Co2Pd2Pt in No. 71 by r²SCAN + spin-orbit coupling -> MCA constant 7.62 MJ/m³, magnetic anisotropy ΔE 1.6 meV per magnetic atom, anisotropy field 22 T, κ (magnetic hardness) 3.54, BH_max limit 152 kJ/m³
CaO6Ru2 in No. 62 by r²SCAN + spin-orbit coupling -> MCA constant 1.06 MJ/m³, magnetic anisotropy ΔE 0.34 meV per magnetic atom
CoNi7 in No. 187 by r²SCAN + spin-orbit coupling -> MCA constant -0.12 MJ/m³, magnetic anisotropy ΔE -0.0076 meV per magnetic atom
FeGaHf in No. 38 by r²SCAN + spin-orbit coupling -> MCA constant 1.45 MJ/m³, magnetic anisotropy ΔE 0.42 meV per magnetic atom
Mn3Mo4 in No. 191 by r²SCAN + spin-orbit coupling -> MCA constant 0.20 MJ/m³, magnetic anisotropy ΔE 0.042 meV per magnetic atom
AuFePd2 in No. 160 by r²SCAN + spin-orbit coupling -> MCA constant -0.14 MJ/m³, magnetic anisotropy ΔE -0.054 meV per magnetic atom
Co7P4 in P-6m2 by r²SCAN + spin-orbit coupling -> MCA constant 0.042 MJ/m³, magnetic anisotropy ΔE 0.0078 meV per magnetic atom
CuNi3 in No. 25 by r²SCAN + spin-orbit coupling -> MCA constant 0.19 MJ/m³, magnetic anisotropy ΔE 0.017 meV per magnetic atom
Fe4Si4YZr in No. 123 by r²SCAN + spin-orbit coupling -> MCA constant -0.87 MJ/m³, magnetic anisotropy ΔE -0.20 meV per magnetic atom
θ-CFe3 by r²SCAN + spin-orbit coupling -> MCA constant 0.27 MJ/m³, magnetic anisotropy ΔE 0.022 meV per magnetic atom, anisotropy field 0.32 T, κ (magnetic hardness) 0.28, BH_max limit 460 kJ/m³; vs measured: magnetic anisotropy constant = 0.334 MJ/m³ (cementite, single crystal, 5 K, magnetocrystalline anisotropy energy, easy axis c, hard axis a)
Al3MnRu4 in No. 47 by r²SCAN + spin-orbit coupling -> MCA constant 0.31 MJ/m³, magnetic anisotropy ΔE 0.20 meV per magnetic atom, anisotropy field 2.6 T, κ (magnetic hardness) 2.07, BH_max limit 18 kJ/m³
BaMo(PO4)2 in P-3 by r²SCAN + spin-orbit coupling -> MCA constant -2.50 MJ/m³, magnetic anisotropy ΔE -2.6 meV per magnetic atom
CoPd2 in C2/m by r²SCAN + spin-orbit coupling -> MCA constant 0.34 MJ/m³, magnetic anisotropy ΔE 0.087 meV per magnetic atom, anisotropy field 1.1 T, κ (magnetic hardness) 0.85, BH_max limit 118 kJ/m³
C6H3FeN2O5 in No. 15 by r²SCAN + spin-orbit coupling -> MCA constant 0.022 MJ/m³, magnetic anisotropy ΔE 0.023 meV per magnetic atom
ZrCrAl in Imma by r²SCAN + spin-orbit coupling -> MCA constant 0.19 MJ/m³, magnetic anisotropy ΔE 0.063 meV per magnetic atom, anisotropy field 2.2 T, κ (magnetic hardness) 2.25, BH_max limit 9 kJ/m³
AlNi4Pt in No. 12 by r²SCAN + spin-orbit coupling -> MCA constant 0.53 MJ/m³, magnetic anisotropy ΔE 0.059 meV per magnetic atom, anisotropy field 3.4 T, κ (magnetic hardness) 2.11, BH_max limit 30 kJ/m³
BiF5Mn in No. 15 by r²SCAN + spin-orbit coupling -> MCA constant 0.046 MJ/m³, magnetic anisotropy ΔE 0.026 meV per magnetic atom
Ta2WFe in Fm-3m by r²SCAN + spin-orbit coupling -> MCA constant -3.30 MJ/m³, magnetic anisotropy ΔE -1.3 meV per magnetic atom
Fe8IrNb3 in No. 156 by r²SCAN + spin-orbit coupling -> MCA constant -0.048 MJ/m³, magnetic anisotropy ΔE -0.0060 meV per magnetic atom
Cr3Rh4Ru in No. 139 by r²SCAN + spin-orbit coupling -> MCA constant -1.72 MJ/m³, magnetic anisotropy ΔE -0.29 meV per magnetic atom
Cr3IrNb2 in No. 194 by r²SCAN + spin-orbit coupling -> MCA constant 2.13 MJ/m³, magnetic anisotropy ΔE 0.39 meV per magnetic atom
CoKNaO3 in No. 15 by r²SCAN + spin-orbit coupling -> MCA constant 0.84 MJ/m³, magnetic anisotropy ΔE 0.42 meV per magnetic atom
AsMn2Ni9 in No. 123 by r²SCAN + spin-orbit coupling -> MCA constant 0.33 MJ/m³, magnetic anisotropy ΔE 0.027 meV per magnetic atom, anisotropy field 0.76 T, κ (magnetic hardness) 0.59, BH_max limit 232 kJ/m³
MoNi2Rh2 in No. 12 by r²SCAN + spin-orbit coupling -> MCA constant 0.0032 MJ/m³, magnetic anisotropy ΔE 0.0004 meV per magnetic atom